First-principles data

- hcp elemental magnesium (P63/mmc, No. 194), (0001) in-plane biaxial strain of +3%: DFT (PBEsol) lattice constant a 3.277 Å, lattice constant c 5.045 Å, density 1.720 g/cm³, mean distance to the nearest neighbour 3.153 Å, shortest distance from Mg to its first shell of neighbours 3.153 Å, longest distance from Mg to its first shell of neighbours 3.277 Å; vs measured: unstrained Mg (HCP, P63/mmc): density = 1.74 g/cm³ (298 K); unstrained Mg (hcp, P63/mmc): a = 3.209, c = 5.209 Å
- InScN2 (R-3m, No. 166): DFT (PBEsol) lattice constant a 3.250 Å, lattice constant c 15.56 Å, density 6.575 g/cm³, mean distance to the nearest neighbour 2.261 Å, shortest distance from N to its first shell of neighbours 2.241 Å, longest distance from N to its first shell of neighbours 2.321 Å